PBEsol run on HgZnO2 (I-42d), (110) surface, 8.8 Å film finished: valence band maximum below the vacuum level = 6.1 eV
PBEsol run on Ti3Zn2Ga (P4/mmm, no. 123), (1 1 0) surface plane, 5.9 Å thick finished: γ_surf = 1.9 J/m^2